First-principles data

Q: What does PBEsol give for Al2TaNbO8 [#8]?
A: The conduction-band effective mass is 1.51 m₀.

Task: estimate the PBEsol result for HfZrS4 [#164].
Answer: conduction-band effective mass 0.58 m₀